First-principles data

I41md NbP(001) on P4/mcc TaTe4(100) by r2SCAN+rVV10 (remark: the work of separation and contact potential missed their lab checks) -> work of separation 0.70 J/m², shortest distance across 3.07 Å, contact potential -0.34 eV
TaP(001) covered by Mo2N(001) by r2SCAN+rVV10 (remark: the work of separation and contact potential missed their lab checks) -> work of separation 2.44 J/m², contact potential -0.71 eV
P4/nmm HfSiS(001) on I-43d Bi4Si3O12(100) by r2SCAN+rVV10 (remark: this method failed a lab check: work of separation) -> work of separation 0.70 J/m²
Ir(111) on SiO2(111) (α-cristobalite structure) by r2SCAN+rVV10 (remark: this method failed a lab check: a work of adhesion's change between two substrates) -> work of separation 0.28 J/m², work of adhesion (at most twice the metal's surface energy) 0.28 J/m², contact angle 154 degrees
BaWO4(001) covered by BaTe2(101) by r2SCAN+rVV10 -> work of separation 0.60 J/m², interface dipole 0.15 eV
CaH2(001) covered by 4H SiC(0001)A by r2SCAN+rVV10 -> work of separation 1.88 J/m², shortest distance across 1.11 Å
I-42d SiO2(110) on I4/mmm Sr2TiO4(110) by r2SCAN+rVV10 -> work of separation 1.11 J/m², interface dipole 0.94 eV
NbAs(001) covered by Nb5Ge3(110) by r2SCAN+rVV10 (remark: the work of separation and contact potential missed their lab checks) -> work of separation 2.81 J/m², contact potential -0.41 eV
I4/mcm Zr2Si(001) on Pn-3m Ag2O(100) by r2SCAN+rVV10 (remark: this method failed a lab check: work of separation) -> work of separation 5.59 J/m²
MgWO4(010) covered by NbP(001) by r2SCAN+rVV10 (remark: this method failed a lab check: work of separation) -> work of separation 0.66 J/m²
P2O5(100) covered by trigonal GeO2(10-11) by r2SCAN+rVV10 -> work of separation 0.31 J/m²
SrAgP(10-10) covered by ScNiSb(100) by r2SCAN+rVV10 -> work of separation 1.45 J/m², interface dipole 0.28 eV
CaAgAs(10-10) covered by hexagonal MoS2(0001) by r2SCAN+rVV10 -> work of separation 0.65 J/m², shortest distance across 2.92 Å
Y2Ge2O7(001) covered by PbSe(100) by r2SCAN+rVV10 -> work of separation 0.65 J/m², shortest distance across 2.21 Å, interface dipole -1.02 eV
Fm-3m CaF2(111) on P63mc ZnS(0001)A [4H polytype] by r2SCAN+rVV10 -> work of separation 0.68 J/m², shortest distance across 2.15 Å
YSb(100) covered by CuS(0001) by r2SCAN+rVV10 -> work of separation 0.93 J/m², shortest distance across 2.60 Å, contact potential 1.16 eV
Ru(0001) on LaScO3(010) (orthorhombic perovskite structure) by r2SCAN+rVV10 (remark: this method failed a lab check: a work of adhesion's change between two substrates) -> work of separation 1.28 J/m², work of adhesion (at most twice the metal's surface energy) 1.28 J/m², contact angle 127 degrees
SiO2(101) (I-42d) covered by Pt(111) by r2SCAN+rVV10 (remark: this method failed a lab check: work of separation) -> work of separation 0.76 J/m²
P63/mmc C(0001) on I41md TaAs(001) by r2SCAN+rVV10 -> work of separation 0.39 J/m², shortest distance across 3.40 Å, contact potential -0.08 eV
LiO(10-10) covered by AgScSe2(10-12) by r2SCAN+rVV10 -> work of separation 0.36 J/m²
δ-NbN(100) covered by NbAs(001) by r2SCAN+rVV10 (remark: the work of separation and contact potential missed their lab checks) -> work of separation 1.28 J/m²
Y3TaO7(110) covered by CuS(0001) by r2SCAN+rVV10 (remark: this method failed a lab check: work of separation) -> work of separation 1.03 J/m²
B(10-11) covered by LaPd3(111) by r2SCAN+rVV10 (remark: this method failed a lab check: work of separation) -> work of separation 2.69 J/m²